Computed values

Task: estimate the r2SCAN result for the V_In^{0} defect (site 2 of 2) in monoclinic InGaAlSb3 (Pm) (relative to the pure elements, supercell of 48 atoms) (remark: doubtful).
Answer: defect formation enthalpy ΔHf 2.2 eV

Task: estimate the PBEsol result for the H_i^{0} defect in hexagonal CaF2 (P-62m) (27-site supercell, μ_F at the F-rich limit).
Answer: defect formation enthalpy ΔHf 2.9 eV

Q: What does AM05 give for the Ca_i^{0} defect in tetragonal Ca6VO8 (I4/mmm) (relative to the pure elements, supercell of 30 atoms) (remark: doubtful: it includes the strain energy of another functional's geometry)?
A: The defect formation enthalpy ΔHf is -1.5 eV.

Q: What does OFR2 give for the V_Pt^{0} defect in hexagonal LaPtAs (P63/mmc) (relative to the pure elements, supercell of 24 atoms) (remark: doubtful: it includes the strain energy of another functional's geometry)?
A: The defect formation enthalpy ΔHf is 1.3 eV.

Task: estimate the r2SCAN+SOC result for a neutral Nb-on-W antisite in TiNbW2Al12 (Pmmm) (32-atom cell, from the pure elements) (remark: doubtful: it includes the strain energy of another functional's geometry).
Answer: defect formation enthalpy ΔHf -1.4 eV

Q: What does MACE-MPA-0 (machine-learned potential) give for a neutral O interstitial in Au5Cu (P-62m) (36-atom cell, Cu-rich)?
A: The defect formation enthalpy ΔHf is 0.6 eV.

Task: estimate the PET-MAD-S 1.6 (machine-learned potential) result for the V_Ti^{0} defect in orthorhombic TiSi (Cmmm) (32-site supercell, μ_Ti at the Ti-rich limit).
Answer: defect formation enthalpy ΔHf 1.6 eV

Q: What does PBEsol give for the v_V^{0} defect (site 5 of 7) in orthorhombic V13Cr3 (Amm2) (32-site supercell, μ_Cr at the Cr-rich limit)?
A: The defect formation enthalpy ΔHf is 3.0 eV.